Simulation summary

Si2CN4 (Aea2), Pb on C's site by DFT (r2SCAN) → dNN(Pb–N) at q = -2 2.04 angstrom, magnitude of the Pb displacement from its lattice site for defect charge -2 0.86 angstrom, dNN(Pb–N) at q = -3 2.07 angstrom, magnitude of the Pb displacement from its lattice site for defect charge -3 0.95 angstrom